First-principles data

RbKTiCl<sub>6</sub> (rubidium potassium titanium chloride) (I-4) (at the lattice parameters of RbKZrCl<sub>6</sub>) was studied in HSE06, where its computed E<sub>gap</sub> equals 3.69 eV.
LuGe (lutetium monogermanide) (Cmcm) was studied in MS-PBEl, where its density of states N(E) averaged over approximately E<sub>F</sub> ± 0.2 eV equals 0.424 states/eV per atom and its average v<sub>F</sub> equals 5.462 10⁵ m/s.
TaNb<sub>2</sub>WTe<sub>8</sub> (tantalum niobium tungsten telluride) (P-6m2) was studied in rev-vdW-DF2, where its ΔH<sub>f</sub> equals -0.28 eV/atom.
Within r2SCAN, Ge3Si2C (Cm) (-1% biaxial strain in the (001) plane) is found to have a V/N of 17.3 Å³/atom.
Within r2SCAN+D3(BJ), HfZr<sub>2</sub>S<sub>3</sub>Se<sub>3</sub> (R3) is found to have a median optical transition energy E<sub>med</sub> of 3.828 eV.
MgAl2HfO6 (R3) was studied in DD-PBE0, where its computed E<sub>gap</sub> equals 7.93 eV.
InWN<sub>3</sub> (indium tungsten nitride) (Pmc2<sub>1</sub>) (under biaxial strain of +3% in the (001) plane, other dimensions fixed) was studied in r2SCANh, where its computed E<sub>g</sub> (direct) equals 1.891 eV and its median optical transition energy E<sub>med</sub> equals 4.596 eV.
ZrTe (zirconium monotelluride) (Fm-3m) was studied in PBEsol, where its bulk modulus B equals 96 GPa.
Al<sub>3</sub>InP<sub>4</sub>S<sub>12</sub>Se<sub>4</sub> (P1) was studied in LDA, where its orientationally averaged effective hole mass (harmonic average) equals 0.934 m_0.
A15 Nb<sub>3</sub>Au was studied in HSE06, where its density of states N(E) averaged over approximately E<sub>F</sub> ± 0.2 eV equals 1.264 states/eV per atom, its Poisson's ratio ν<sub>H</sub> in the Hill approximation equals 0.384, its polycrystalline longitudinal elastic wave velocity v<sub>l</sub> equals 4.808 km/s, its polycrystalline transverse sound velocity equals 2.089 km/s and its Debye temperature from elastic wave velocities equals 270.1 K. Experiment gives Nb3Au (Pm-3n) a Debye temperature of 280 K (A15, calorimetric).
Zr<sub>2</sub>CoNiSi<sub>2</sub> (zirconium cobalt nickel silicide) (C2/m) (+1.5% strain applied along the [100] axis) was studied in HSE06, where its density of states N(E) averaged over approximately E<sub>F</sub> ± 0.2 eV equals 0.381 states/eV per atom, its energy difference ΔE with respect to the unstrained lattice equals 2.778 meV per atom and its uniaxial stress σ (positive in tension) equals 4.050 GPa.
Within PET-OMat-S (machine-learned potential), TiNb<sub>5</sub>Si<sub>3</sub> (titanium niobium silicide) (R3) is found to have a shear modulus (VRH average) of 26.01 GPa, a modulus of elasticity (Hill average) of 73.55 GPa, an elastic modulus C<sub>11</sub> of 183.8 GPa, an elastic modulus C<sub>12</sub> of 99.92 GPa, an elastic modulus C<sub>13</sub> of 124.3 GPa and an elastic modulus C<sub>33</sub> of 245.0 GPa.